Simulation summary

1. AlInNi2O5 (space group P2_1/m): r2SCAN+U magnetic moment per atom 0.00 μ_B/atom
2. MoY2N3 (space group P-1): r2SCAN magnetic moment per atom 0.00 μ_B/atom
3. ScCo2YO6 (space group P31m): r2SCAN magnetic moment per atom 0.07 μ_B/atom
4. Mg4Na (space group I4/mmm): r2SCAN magnetic moment per atom 0.00 μ_B/atom
5. Ba7Gd6NiTe12 (space group R-3): r2SCAN magnetic moment per atom 0.00 μ_B/atom
6. TiLaN2 (space group P4/nmm): PBEsol magnetic moment per atom 0.00 μ_B/atom
7. TaTi2N2 (space group I4/mmm): r2SCAN magnetic moment per atom 0.00 μ_B/atom
8. Ag2Mo3Si5 (space group P4mm): r2SCAN magnetic moment per atom 0.00 μ_B/atom
9. AlOs3Tc4 (space group Pm): r2SCAN magnetic moment per atom 0.00 μ_B/atom
10. Mn3YO5 (space group P6_3/mmc): r2SCANh magnetic moment per atom 0.00 μ_B/atom
11. VInO4 (space group P2_1/m): r2SCAN magnetic moment per atom 0.00 μ_B/atom
12. AgCu2SbO4 (space group P-1): r2SCAN+rVV10 (remark: the magnetic order is undecided) magnetic moment per atom 0.12 μ_B/atom
13. MoY (space group C2/m): r2SCAN (remark: the magnetic order is undecided) magnetic moment per atom 0.05 μ_B/atom
14. Fe6AlSi (space group P4/mmm): r2SCAN magnetic moment per atom 1.80 μ_B/atom; vs measured: Fe3Al0.5Si0.5 (alloy, Fm-3m): saturation moment per atom 1.18 μB (spontaneous magnetisation at 300 K, vibrating sample magnetometer)
15. CdLi2Ge3 (space group P3m1): r2SCAN magnetic moment per atom 0.00 μ_B/atom
16. AlGa2B3 (space group Immm): r2SCAN magnetic moment per atom 0.00 μ_B/atom
17. Al4IrCo2 (space group I4/mmm): r2SCAN magnetic moment per atom 0.00 μ_B/atom
18. YFeSiH (space group P4/nmm): r2SCAN magnetic moment per atom 0.00 μ_B/atom
19. TaMnAl (space group Imma): r2SCAN magnetic moment per atom 0.00 μ_B/atom
20. GaPd2As (space group Pmn2_1): r2SCAN magnetic moment per atom 0.00 μ_B/atom
21. Sn3Si3Bi (space group P21/c): r2SCAN magnetic moment per atom 0.00 μ_B/atom
22. K2VO9Se2 (space group P2_12_12_1): r2SCAN+U+rVV10 (remark: the magnetic order is undecided) magnetic moment per atom 0.07 μ_B/atom
23. TeO3 (space group R-3c): r2SCAN magnetic moment per atom 0.00 μ_B/atom
24. ZrPdCa2O6 (space group P2_1): r2SCAN magnetic moment per atom 0.00 μ_B/atom
25. AgNbS2 (space group P-6m2): r2SCAN+rVV10 magnetic moment per atom 0.00 μ_B/atom
26. Th2YO2Se3 (space group I4/mmm): r2SCAN magnetic moment per atom 0.00 μ_B/atom
27. Fe5Cu2Ag2NaSe10 (space group P222): r2SCAN magnetic moment per atom 0.00 μ_B/atom
28. Al9Fe6Ge (space group P4/nmm): r2SCAN magnetic moment per atom 0.00 μ_B/atom
29. Ga5C4 (space group P21): r2SCAN magnetic moment per atom 0.00 μ_B/atom
30. TiCu3P2 (space group P21/m): r2SCAN+rVV10 (remark: the magnetic order is undecided) magnetic moment per atom 0.00 μ_B/atom
31. ordered Cs2SbI1.5Cl4.5 (space group P4mm): HSEsol magnetic moment per atom 0.00 μ_B/atom
32. MnWB (space group Pnma): r2SCAN magnetic moment per atom 0.64 μ_B/atom